Computed values

| formula | symmetry | theory | volume per atom [Å^3/atom] |
|---|---|---|---|
| SrPd2Zn2 | I4/mmm | DFT-r2SCAN | 19.9 |